First-principles data

When the gas-phase electron-impact dissociative ionization SnF$_3$(NH$_2$) + e⁻ → F⁺ + SnF$_2$(NH$_2$) + 2e⁻ is calculated with r2SCAN-D4//ωB97X-D3(BJ) (remark: not checked against measurements), the thermochemical threshold at 0 K is 22.04 eV.

When a $\mathrm{B_{i}}$ center in α-quartz SiO$_2$ (charge -1, atom: Si with 3 O at 1.63 to 1.65 Å and 1 B at 1.96 Å, 2.0 Å from the defect) is calculated with r2SCAN ΔSCF (remark: such values missed their lab check; the frozen core may make Si's shifts 10 to 20% too large), the Si 2p core-level binding energy shift from the defect-free crystal is -2.31 eV, the initial-state component of the silicon 2p XPS chemical shift, referenced to the defect-free host is -1.91 eV and the ΔE$_B$(Si 2p) due to final-state effects (vs. the pristine host) is -0.40 eV.

When wurtzite Al$_{0.67}$Sc$_{0.33}$N alloyed with Zn and Hf at 2.08% and 2.08% of the cation sites, respectively (zero pressure, one Al$_{30}$Sc$_{16}$HfZnN$_{48}$ SQS) is calculated with HSE06 (remark: the same calculation in r2SCAN+rVV10 missed its lab check), the k$_t$^2 is 22.5 %.

When a surface Zr atom (bonded to 7 O, and to O of the adsorbate; 1.5 Å below the adsorbate-free surface's top heavy atom) beside reacted H2O2 (split into HO2 (on Zr) and H (on O)) on bare monoclinic ZrO2(-111) (coverage 0.75 per nm²) is calculated with r2SCAN ΔSCF on r2SCAN+rVV10 geometries (remark: its lab check passed, but had no case like this; other products may be lower; less sure for a transition metal in a compound), the E$_B$(Zr 3d5/2) − E$_B$(substrate Zr 3d5/2) is 0.13 eV, the initial-state contribution to the Zr 3d5/2 core-level shift relative to the substrate peak is 0.07 eV and the final-state (screening) contribution to the Zr 3d5/2 binding energy shift from the substrate line is 0.06 eV.

We ran ωB97X-D3(BJ) on gaseous InF2 (name: indium difluoride) and found that its Hirshfeld charge on In is 0.71 e, its Hirshfeld charge per F atom is -0.35 e, its Hirshfeld spin population ρ$_{spin}$(In) is 0.76 and its Hirshfeld atomic spin population of each F is 0.12.

When the gas-phase dissociative electron attachment e⁻ + HNO3 → NO3⁻ + H (parent molecule: nitric acid) is calculated with CCSD(T)//ωB97X-D3(BJ) (remark: not checked against measurements), the thermochemical threshold at 0 K is 0.41 eV.

When PH2 adsorbed on Ru/Si-terminated CsCl-type RuSi(110) is calculated with RPBE//rev-vdW-DF2 (remark: the same calculation in rev-vdW-DF2 missed its lab check), the reaction energy of formation from gaseous PH$_3$ and gaseous H$_2$ is -0.87 eV.

We ran r2SCAN+rVV10//rev-vdW-DF2 on the surface reaction Rh(CH$_2$CHCHCH$_2$)(ads) + O(ads) → Rh(CH$_2$CHCCH$_2$)(ads) + OH(ads) on Rh(111) (remark: this method puts whole depositions too far uphill; the slab's lower magnetic state isn't used) and found that its reaction energy for separately adsorbed reactants and products is 0.09 eV.

When the etch step *RuCl + *Cl → RuCl2(g) (the Ru is an adatom, and takes Cl from the terrace) on Ru(0001) bearing 4.0 terrace Cl per nm² (surface unit cell of 1.01 nm²) is calculated with RPBE//r2SCAN+rVV10 (remark: not checked against measurements; the product is barely a minimum), the reaction energy with the adsorbed products as the final state is 0.45 eV.

When the reaction OH* + Hacac → acac* + H2O (Hacac = acetylacetone (enol)) on amorphous WO$_3$ with 4.1 OH/nm² (model of the native oxide on W) (cell footprint 1.46 nm², gas pressure set to 10 Pa) is calculated with transition-state theory on HSE06-D3(BJ)//r2SCAN+rVV10 (remark: r2SCAN+rVV10 missed its lab check on sticking probabilities; one patch of a glass that a learned potential made; with estimated vibrations), the Arrhenius parameter E$_a$ for the rate constant from the adsorbed state at 250 °C is 1.28 eV, the log10(k/s⁻¹) from the adsorbed state at 250 °C is 0.7 and the log10 of the reactive sticking coefficient at 250 °C is -9.1.

We ran r2SCAN+rVV10//rev-vdW-DF2 on CCCHCHO* on Cu(111) (remark: the same calculation in rev-vdW-DF2 missed its lab check) and found that its E$_{form}$ (ref. CH$_4$(g), H$_2$O(g), H$_2$(g)) is 6.87 eV.

We ran r2SCAN on HSE06 geometries on a $\mathrm{As_{Al}}$ center in sapphire (Al$_2$O$_3$) (charge -3, spin 1/2, about C1 symmetry, nucleus: O with 3 Al at 1.77 to 1.84 Å, 2.35 Å from the atom with the most spin) (remark: this charge is never the stable one; in a test radical the isotropic part was over 25% off the all-electron value) and found that its ¹⁷O isotropic hyperfine coupling constant is -102 MHz and its ¹⁷O anisotropic HFCC A$_{aniso}$ (A∥ = A$_{iso}$ + 2A_aniso) is -15.8 MHz.